Simulation summary

amorphous mixed oxide of indium, gallium and zinc in the atomic proportions 4:1:1, Ga atom (bonded to 5 O; 3.91 Å from the defect) at an O vacancy holding two H (charge 0; as two H on metals; the missing O was bonded to 3 In and 1 Ga; nearest metals In at 2.2 Å, In at 2.2 Å, In at 2.2 Å, Ga at 2.3 Å and In at 3.1 Å)
functional: r2SCAN
remark: such values missed their lab check; a learned potential made the glass
⁷¹Ga quadrupole coupling C_Q (eQV_zz/h): 6.7 MHz
EFG tensor asymmetry: 0.39

gas-phase reaction PdCp(allyl) + H2O → Pd(allyl)(OH) + CpH
functional: ωB97M(2)//PBE0-D3(BJ)
remark: not checked against measurements
298 K reaction enthalpy: 146.2 kJ/mol

a free neutral Ni atom, lowest spin-unrestricted state found
functional: scalar-relativistic r2SCAN
remark: depends on how its open shell is filled
highest occupied orbital energy: -4.99 eV

gas-phase dissociative electron attachment e⁻ + GaMeI → GaMe + I⁻
functional: PBE0-D3(BJ)//ωB97X-D3(BJ)
remark: not checked against measurements
0 K thermochemical threshold energy: -1.10 eV

gas-phase reaction ReF → Re + F
functional: a collision-limit estimate on r2SCAN-D4//PBE0-D3(BJ)
remark: not checked against measurements; a ground state's spin is unsure
upper-limit estimate of log10(k∞ / s⁻¹) at T = 200 °C: -32.6
upper-limit estimate of log10(k∞ / s⁻¹) at T = 300 °C: -24.3
upper-limit estimate of log10(k∞ / s⁻¹) at T = 400 °C: -18.5

reaction BCl(PH3)(g) + e⁻ → B(PH3)(g) + Cl⁻(g)
functional: B2GP-PLYP-D3(BJ)//ωB97X-D3(BJ)
remark: not checked against measurements; a ground state's spin is unsure; the neutral has a lower form
0 K thermochemical threshold energy: 1.26 eV

Mo(110)-(2×1)-O (θ = 1/2, 3-fold hollow sites), S atom (in CH3S; bonded to C, and to 3 Mo of the surface) of reacted MeSH (split into CH3S (on Mo) and H (on Mo)), coverage = 0.89/nm2
functional: PBEsol ΔSCF on r2SCAN+rVV10 geometries
remark: not checked against measurements; other products may be lower
core-level S 2p3/2 binding-energy shift (relative to S bonded to H and C in gaseous MeSH, after adding the adsorbate-free surface's work function): -1.90 eV

the reaction Ru(C6H6)(chd)(g) + 12 (CH3)2NNH2(g) → Ru(s) + 12 CH3NCH2(g) + 12 HCN(g) + 19 H2(g), chd: 1,3-cyclohexadiene
functional: rev-vdW-DF2
remark: this method missed its lab check, putting depositions too far uphill
ΔEel for the reaction: 21.34 eV
Gibbs free energy of reaction at 200 °C and 1 bar partial pressure of each gas: -5.36 eV
Gibbs free energy of reaction at 300 °C and 1 bar partial pressure of each gas: -9.75 eV
Gibbs free energy of reaction at 400 °C and 1 bar partial pressure of each gas: -14.21 eV